crystal; symmetry; functional; hole mass (harmonic mean over directions) [m_e]
As2O3; P-3m1; PBE+D3(BJ); 0.946
SnGeSi2O8; Pmmm; optB86b-vdW; 1.433